Computed values

| Formula | Symmetry | System | Functional | Remark | Voronoi spin population of the atom [electrons] | Ns↑ − Ns↓ in the atom's PAW sphere [electrons] |
|---|---|---|---|---|---|---|
| diamond cubic Si | Fd-3m, no. 227 | point defect Zn_i, charge +1, spin 1/2, about Td symmetry, nucleus: Si with 4 Si at 2.35 to 2.36 Å, 4.72 Å from the atom with the most spin, mean of 4 alike | DFT-HSE06 | probably depends on the cell's size | 0.002 | 0.002 |